We ran r²SCAN+rVV10, from the optical spectrum on Ba2In13BiTe2 (No. 63) (wavelength: 633, thickness: 10) and found that its free-carrier plasma frequency ω_p is 4.80 eV.
When V3CP (No. 63) is calculated with r²SCAN, from the optical spectrum, the free-carrier plasma frequency ω_p is 3.69 eV.
We ran r²SCAN, from the optical spectrum on MgPtSi (No. 62) and found that its free-carrier plasma frequency ω_p is 5.10 eV.
When Li2BaPt (Pmmn) is calculated with r²SCAN, from the optical spectrum, the free-carrier plasma frequency ω_p is 2.27 eV.
We ran r²SCAN, from the optical spectrum on BaSn2Bi (No. 123) and found that its free-carrier plasma frequency ω_p is 6.39 eV.
We ran r²SCAN, from the optical spectrum on ScGaAl2 (P4/mmm) and found that its free-carrier plasma frequency ω_p is 6.03 eV.
We ran PBEsol, from the optical spectrum on 4Hb-TaSe2 (wavelength: 633, thickness: 200) and found that its free-carrier plasma frequency ω_p is 3.49 eV.
We ran r²SCAN, from the optical spectrum on PtSbS (P213) (wavelength: 950, thickness: 200) and found that its free-carrier plasma frequency ω_p is 2.65 eV.
We ran r²SCAN, from the optical spectrum on SrPd3B2 (No. 191) and found that its free-carrier plasma frequency ω_p is 4.50 eV.
We ran r²SCAN, from the optical spectrum on SrCa3Pd (No. 39) and found that its free-carrier plasma frequency ω_p is 2.07 eV.
We ran PBEsol, from the optical spectrum on Nb8MoC8 (No. 162) (wavelength: 633, thickness: 10) and found that its free-carrier plasma frequency ω_p is 3.79 eV.
When Li2In3 (No. 129) is calculated with r²SCAN, from the optical spectrum, the free-carrier plasma frequency ω_p is 6.78 eV.
We ran r²SCAN, from the optical spectrum on ThCr2Si2-type LuIr2Si2 (I4/mmm) and found that its free-carrier plasma frequency ω_p is 4.59 eV.
We ran r²SCAN, from the optical spectrum on MgHgPb (No. 216) and found that its free-carrier plasma frequency ω_p is 4.71 eV.
When Mg2Hg (No. 129) is calculated with r²SCAN, from the optical spectrum, the free-carrier plasma frequency ω_p is 7.45 eV.
When ThC2 (No. 139) is calculated with r²SCAN, from the optical spectrum, the free-carrier plasma frequency ω_p is 6.74 eV.
When NbSiSb (No. 129) is calculated with r²SCAN, from the optical spectrum, the free-carrier plasma frequency ω_p is 2.42 eV.
We ran r²SCAN, from the optical spectrum on PdCu2Al6 (No. 189) and found that its free-carrier plasma frequency ω_p is 6.72 eV.
When LiCa2CuSb4 (P-4m2) (wavelength: 633, thickness: 10) is calculated with PBEsol, from the optical spectrum, the free-carrier plasma frequency ω_p is 4.80 eV.
When SrIn2C4 (P6/mmm) is calculated with r²SCAN+rVV10, from the optical spectrum, the free-carrier plasma frequency ω_p is 3.52 eV.
When Ba2PtCu (P63/mmc) (wavelength: 633, thickness: 10) is calculated with PBEsol, from the optical spectrum, the free-carrier plasma frequency ω_p is 3.06 eV.
When MgAgZn (No. 74) (wavelength: 350, thickness: 10) is calculated with PBEsol, from the optical spectrum, the free-carrier plasma frequency ω_p is 6.50 eV.
When LiTlIn (No. 99) is calculated with r²SCAN, from the optical spectrum, the free-carrier plasma frequency ω_p is 6.99 eV.
When Ni2Be2Al (I4/mmm) is calculated with r²SCAN, from the optical spectrum, the free-carrier plasma frequency ω_p is 4.81 eV.
When Li2Sb (No. 190) is calculated with r²SCAN, from the optical spectrum, the free-carrier plasma frequency ω_p is 2.85 eV.
When Ca5Hf2Ta2N8 (No. 164) is calculated with r²SCAN+rVV10, from the optical spectrum, the free-carrier plasma frequency ω_p is 3.54 eV.
We ran r²SCAN, from the optical spectrum on L12 ZrPt3 (Pm-3m) and found that its free-carrier plasma frequency ω_p is 2.35 eV.
When Ta2BSe2 (No. 166) is calculated with r²SCAN+rVV10, from the optical spectrum, the free-carrier plasma frequency ω_p is 3.95 eV.
We ran PBEsol, from the optical spectrum on BaPbSn4 (P6/mmm) (wavelength: 800, thickness: 10) and found that its free-carrier plasma frequency ω_p is 6.06 eV.
We ran r²SCAN+rVV10, from the optical spectrum on Li2CaHg (No. 225) and found that its free-carrier plasma frequency ω_p is 4.82 eV.
When VMoRuGa (No. 216) (wavelength: 633, thickness: 10) is calculated with PBEsol, from the optical spectrum, the free-carrier plasma frequency ω_p is 4.31 eV.
When YZr3S6 (No. 12) is calculated with r²SCAN, from the optical spectrum, the free-carrier plasma frequency ω_p is 3.92 eV.